| Formula | Symmetry | Functional | Result | measured |
|---|---|---|---|---|
| pseudobrookite-type Sc2TiO5 | - | r2SCAN | calculated band-gap energy 3.6 eV | - |
| Si2Te3 | P-31m | r2SCAN+D4 | formation energy from the elements 0.0 eV atom⁻¹ | Si2Te3 (P-31c): formation enthalpy = -18.6 kcal/mol (298 K) |